Simulation summary

compound, system, method, remark, X-ray absorption onset E_onset at the O K edge (0.25 Mb criterion) [eV], centre of gravity of the oxygen K-edge X-ray absorption spectrum over 528–548 eV [eV], O K-edge XAS peak position (1st of 3 peaks) [eV], O K-edge absorption peak energy (2nd of 3 peaks) [eV], O K-edge absorption peak energy (3rd of 3 peaks) [eV]
amorphous InGaZnO4 (cooled at 3 K/ps), "O atom (neighbours Ga at 1.83 Å (which has 4 O), Zn at 2.11 Å (5 O), In at 2.24 Å (6 O), In at 2.33 Å (6 O)), defect-free, quenched sample 6, 1 eV broadening, energy scale calibrated to ZnO's measured peak", r²SCAN with a full core hole, such values missed their lab check; a learned potential made the glass, 532.39, 538.17, 534.6, 537.5, 545.4